Simulation summary

Compound	Symmetry	Case	Method	Remark	Ionization energy [eV]
GeSiO4	C2221	(110) surface, 10.2 Å film	HSE06 hybrid DFT	doubtful: a label or description may not fit the structure that was computed	9.67
SnPb3O4	Pm, monoclinic	sheet, 2-layer	PBE+D3(BJ)	doubtful	4.93
ordered AlP0.8As0.2	I-4, tetragonal	(100) facet, slab thickness = 17.6 Å	revPBE	-	5.06
rhombohedral tetraaluminium tricarbide	-	(11-20) facet, slab thickness = 6.7 Å	HSE06 hybrid DFT	-	5.25